Simulation summary

MoOF$_4$* → MoOF$_3$* + F* on Mo(110) precovered with 10.7 NH/nm², supercell area of 1.12 nm²; harmonic transition-state theory on optB88-vdW//rev-vdW-DF2 (remark: the same calculation in rev-vdW-DF2 missed its lab check on clean surfaces' barriers; the barrier may be too high, as the path starts above the reactants' lowest state; the layer rearranges into a higher form than its reference, and a lower one may exist; may be too fast, as any rise to the separated fragments isn't counted); log10(k$_f$/s⁻¹) at 200 °C 5.7; log10(k$_f$/s⁻¹) at 300 °C 6.9; log10(k$_f$/s⁻¹) at 400 °C 7.8; log10 of the unblocked reaction probability per gas-surface encounter at 300 °C (no blocking by the layer) 0.0
α-cristobalite SiO$_2$(101) with a single-silanol density of 4.9 nm⁻², band of the antisymmetric N-C stretch of CH3 bonded to N (mixed with the rock of CH3 bonded to N; one mode per cell) at the reacting site after the step O-H* + SiMe2(NMe2)2 → O-SiMe2(NMe2)* + HNMe2, 1.6 nm² surface cell; rev-vdW-DF2 (remark: such values missed their lab check in r2SCAN+rVV10; the product may have lower forms); harmonic frequency 1123 cm^-1
silicon (amorphous, hydrogenated, 10 at.% H, cell formula H$_{12}$Si$_{108}$), reaction Si-Si + H2S → Si-SH + H-Si of one molecule with one Si-Si bond, one typical site, d(Si–Si) = 2.36 Å, attacked Si bound to 4 Si, leaving Si to 4 Si, ∠(attacked–leaving–neighbor) = 88°, 102°, 111°; r²SCAN on r²SCAN+rVV10 geometries (remark: the same calculation in r2SCAN+rVV10 missed its lab check on reaction energies; a learned potential made the glass; other bonds change too; some cells of the glass have a lower form); reaction energy relative to the gas-phase molecule and the pristine glass (negative = exothermic) 2.18 eV
Sn-substituted wurtzite ZnO (cation-site fraction 2.08%) with compensating cation vacancies (cation-site fraction 2.08%), stress-free, single Zn$_{46}$SnO$_{48}$ special quasirandom structure, collective polarization reversal through the hexagonal-BN-like intermediate; LDA (remark: the same calculation in r2SCAN+rVV10 missed its lab check; real films switch at far lower fields); ideal coercive field from the steepest point of the switching energy profile, forward 14.9 MV/cm; intrinsic coercive field from max. dE/dP along the path, backward switching 14.9 MV/cm
gas-phase proton-transfer reaction In(CH$_3$)F$_2$ + HF → InF$_3$ + CH$_4$; PBE0-D3(BJ)//ωB97X-D3(BJ); heat of reaction ΔH at 298 K -24.8 kJ/mol
hydroxylated monoclinic ZrO$_2$($\bar{1}$11) surface bearing 4.5 bridging OH per nm², reaction O-Zr(OMe)3* + H2O → O-Zr(OH)(OMe)2* + MeOH (co-reactant's ligand exchange; following O-H* + Zr(OMe)4 → O-Zr(OMe)3* + MeOH; the grafted Zr is bonded to two O of the surface), cell area 1.33 nm²; transition-state theory on rev-vdW-DF2//r²SCAN+rVV10 (remark: r2SCAN+rVV10 missed its lab check on barriers; a higher saddle may lie on the way; the barrier may be largely the molecule's release from another site; the products lie above the transition state); lg(k/s⁻¹) for passage over the barrier from the adsorbed state at 400 °C 6.9
amorphous In-Ga-O with In:Ga = 1:5, O atom (of a hydroxyl; neighbours Ga at 1.90 Å (which has 4 O), In at 2.27 Å (6 O), In at 2.35 Å (6 O); H at 0.972 Å; 0.97 Å from the defect) at interstitial H (charge +1; as a hydroxyl; nearest metals Ga at 2.3 Å, In at 2.6 Å, Ga at 2.7 Å, In at 2.9 Å and In at 2.9 Å), broadening of 1 eV, energy axis shifted so the ZnO peak matches experiment; LAK with a full core hole on r²SCAN geometries (remark: such values missed their lab check; a learned potential made the glass); O K-edge absorption onset at a cross section of 0.25 Mb 534.05 eV; O K-edge XAS centroid (528–548 eV) 539.57 eV; energy position of peak 1 of 3 in the O K-edge X-ray absorption near-edge structure 535.6 eV; photon energy of O K-edge absorption peak 2 of 3 541.3 eV; photon energy at the 3rd of 3 O K-edge absorption maxima 546.0 eV
amorphous Ga-Zn-O with Ga:Zn = 2:1, O atom (bonded to 3 Ga at 1.84 to 1.93 Å), no defects, quench #6; LAK on r²SCAN geometries (remark: such values missed their lab check; a learned potential made the glass); C_Q (e²qQ/h) of ¹⁷O 5.14 MHz